formula, space group, theory, result
trigonal HfTi₃Sn₂C₂, P3m1, DFT (r2SCAN), interband part of Im ε(ω) at a photon energy of 0.5 eV 29; interband part of Im ε(ω) at a photon energy of 0.75 eV 39; interband part of Im ε(ω) at a photon energy of 1 eV 23; interband part of Im ε(ω) at a photon energy of 1.25 eV 17; interband part of Im ε(ω) at a photon energy of 1.5 eV 17; interband part of Im ε(ω) at a photon energy of 2 eV 17
rhombohedral K₄La₃CeS₈, R-3m, r2SCAN+rVV10, formation enthalpy -2.19 eV per atom
SmIrSb, Pnma, DFT (r2SCAN), orbital-resolved DOS at EF for Sm 5d (eV⁻¹ per Sm atom) 0.44; orbital-resolved DOS at EF for Ir 5d (eV⁻¹ per Ir atom) 0.48; orbital-resolved DOS at EF for Sb 5s (eV⁻¹ per Sb atom) 0.033; orbital-resolved DOS at EF for Sb 5p (eV⁻¹ per Sb atom) 0.29
cubic TiCo₄In, F-43m, DFT (r2SCAN), C_abs/V of a small sphere in water (400–700 nm) 13 μm²/μm³; C_abs/V of a small sphere in water (700–1350 nm) 3.5 μm²/μm³